Computed values

At the r2SCAN+rVV10 level, PdPrSb2 (space group No. 129) shows an electrons per atom (filled shells, Pr 5d) of 2.3, a band centre from the Fermi level (filled shells, Pr 5d) of -2.48 eV, an electrons per atom (filled shells, Pd 4d) of 9.4, a band centre from the Fermi level (filled shells, Pd 4d) of -3.24 eV, an electrons per atom (filled shells, Sb 5s) of 1.6 and a band centre from the Fermi level (filled shells, Sb 5s) of -9.48 eV.